Computed values

formula  space group  case  functional  remark  result  expt.
4H-tin disulfide  -  As substituting for S (site 1 of 2), x_As = 6.25%  PBE+D3(BJ)  -  unit-cell edge length a 3.659 Å; unit-cell parameter c 11.70 Å; average of the 3 shortest interatomic distances from the doping site 2.734 Å; relative variation of the volume per atom 0.498 %  -
Al4SbAs3  P-43m  -  HSE06  -  calculated bandgap 1.43 eV  -
Li3Mg2  C2/m  (100) surface, 14.4 Å film  MACE-MPA-0 (machine-learned potential)  -  surface energy 0.70 J m-2  -
WMo2Re2S10  Cm  sheet, 1 layer  PBE+D3(BJ)  -  E_vac − E_VBM 4.65 eV  -
orthorhombic HfZr3CN3  Pmmm, #47  neutral Hf on the Zr site (site 1 of 2), vs. pure elements, 32 atoms/cell  r²SCAN  -  E_form -0.02 eV  -
SnCuO2  -  Ga substituting for Cu in a sheet, 25% Ga  GGA-PBE  -  height difference Δz between the highest and lowest atoms 1.535 Å; average of the 4 shortest interatomic distances from the doping site 1.931 Å; change in the in-plane area per atom 2.638 %  -
ScGa3C3  P-6m2  (11-20) surface, 6.9 Å film  GGA-PBEsol  -  CBM depth below vacuum 3.49 eV  -
C54 titanium digermanide  -  (001) facet, thickness t = 10.9 Å  rev-vdW-DF2  -  calculated bandgap 0.00 eV  bulk TiGe2 (Fddd): band gap 0 eV (metallic, no gap)
YAlO3 (yttrium orthoaluminate)  -  (11-20)-oriented slab, slab thickness of about 11 Å, indexed in the ordered cell, O atoms nearest the surface replaced with Se  revTPSS  -  E_vac − E_VBM 7.11 eV  -
tetragonal Mg3CdCu8  P-4m2, #115  -  MACE-MPA-0 (machine-learned potential)  -  V/N 14.6 Å³ per atom  -
cubic V6OsGe  Pm-3, #200  -  GGA-PBE  -  density of electronic states g(E) within roughly 0.4 eV on either side of the Fermi level 0.909 states/eV per atom  -
orthorhombic GeSi2N4  Imma, #74  -  GFN1-xTB (tight binding)  -  V/N 9.4 Å³ per atom  -
tetragonal magnesium fluoride  -  neutral Mg vacancy, supercell of 24 atoms  GGA-PBE  doubtful: the cell, or its vacuum, may be too small for this result  largest atomic spin magnetic moment 0.388 μB  -
orthorhombic TiNiSi2  Pmmn, #59  (100) facet, thickness t = 3.8 Å  GGA-PBEsol  -  surface energy 1.61 J m-2  -
tetragonal Cd2SSe  P4/mmm, #123  (110) facet, thickness t = 5.5 Å  LDA  -  CBM depth below vacuum 5.00 eV  -
Si2CGe  R3m  -  optB86b-vdW  -  density of electronic states g(E) within roughly 0.2 eV on either side of the Fermi level 0.226 states/eV per atom; mean Fermi speed 6.917 10⁵ m/s  -
monoclinic MoReS3Se  Pm, #6  2D slab, 2 ML  PBE+D3(BJ)  doubtful  vacuum work function 4.47 eV  -
orthorhombic SnSi2C3  Imm2, #44  (100) facet, thickness t = 8.1 Å  GGA-PBE  -  E_vac − E_VBM 4.97 eV  -
orthorhombic Ca2AuAs  Immm, #71  with -3% equibiaxial strain parallel to (110) in the ordered crystal's frame  GGA-PBE  -  calculated ε(lowest unoccupied) − ε(highest occupied) 0.035 eV  -
rhombohedral AuInSn  R-3m, #166  (11-20) facet, thickness t = 9.3 Å  GGA-PBE  doubtful  density of electronic states g(E) within roughly 0.2 eV on either side of the Fermi level 0.321 states/eV per atom  -
tetragonal Y2O2Te (yttrium oxytelluride)  I4/mmm, #139  (100) facet, thickness t = 9.7 Å  LDA (VWN)  -  calculated bandgap 0.00 eV  -
B1 lithium chloride  -  (110) facet, thickness t = 12.6 Å  HSE06@PBE  -  CBM depth below vacuum 1.28 eV  -
tetragonal HfZrGe2S2  P4mm, #99  Si substituting for Ge, x_Si = 12.5%  r²SCAN  doubtful  density of electronic states g(E) within roughly 0.4 eV on either side of the Fermi level 0.176 states/eV per atom  -
orthorhombic Th2SiGe  Pmc21, #26  -  r²SCAN  -  unit-cell edge length a 4.275 Å; lattice constant b 5.944 Å; unit-cell parameter c 7.917 Å  -
ScInN2  Pmn21  neutral Sc vacancy, 32-atom cell  HSEsol  doubtful  calculated maximum bandgap in the neighbourhood of the Fermi energy 0.745 eV  -
α-sodium aluminate  -  neutral Na on the Al site, biaxially strained by +1.2% in the (0001) plane (ordered-cell indices), supercell of 28 atoms  RPBE  -  total spin magnetic moment of the cell 2.001 μB; largest atomic spin magnetic moment 0.199 μB  -
orthorhombic TiTaSi4  F222, #22  Mo substituting for Ti, site fraction 1/6  r²SCAN  -  density of electronic states g(E) within roughly 0.4 eV on either side of the Fermi level 0.295 states/eV per atom  -
rhombohedral Li3Al2  R-3m, #166  (0001) facet, thickness t = 4.7 Å  GGA-PBE  -  surface energy 0.75 J m-2  -
In4Y2ScAlN8  P3m1  -  GGA-PBEsol  -  m_e* 0.16 m_e  -
hexagonal CoAg  P-6m2, #187  (11-20) facet, thickness t = 6.7 Å  GGA-PBEsol  -  density of electronic states g(E) within roughly 0.2 eV on either side of the Fermi level 1.182 states/eV per atom; spin polarisation of the electronic states near the Fermi level -73.86 %; largest atomic spin magnetic moment 1.819 μB  -
SnGeSi2O8  Pmmm  -  SevenNet-0 (machine-learned potential)  -  enthalpy of formation -2.00 eV/atom  -
cubic CsRbSnI6  F-43m, #216  -  LDA  -  enthalpy of formation -1.27 eV/atom  -